Calculated properties

GGA-PBEsol predicts that Cd migration along the Σ5 (310)[001] symmetric tilt grain boundary in fcc Cu (remark: the same calculation in r2SCAN missed its lab check; may depend on the cell's width) has a migration energy of the Cd–vacancy pair on Cu sites along [001] of 1.41 eV and an energy barrier for Cd interstitial or interstitialcy migration along [001] of 1.45 eV.